First-principles data

transition-state theory on HSE06-D3(BJ)//r²SCAN+rVV10 run on (101) surface of α-cristobalite SiO₂ with 4.9 Q³ silanols per nm², reaction Zn-O-H* + LaCp3 → Zn-O-La(C5H5)2* + CpH (next cycle's ligand exchange; following O-H* + ZnMe2 → O-ZnMe* + CH4 and then O-ZnMe* + H2O → O-Zn(OH)* + CH4; the grafted Zn is bonded to one O and one OH of the surface), 1.63 nm² supercell (remark: r2SCAN+rVV10 missed its lab check on barriers; other bonds change too; the products lie above the transition state) finished: base-10 logarithm of the forward reaction rate constant (s⁻¹) from the adsorbed complex at 100 °C = 8.2, base-10 logarithm of the forward reaction rate constant (s⁻¹) from the adsorbed complex at 200 °C = 9.3, base-10 logarithm of the forward reaction rate constant (s⁻¹) from the adsorbed complex at 300 °C = 9.9, base-10 logarithm of the forward reaction rate constant (s⁻¹) from the adsorbed complex at 400 °C = 10.4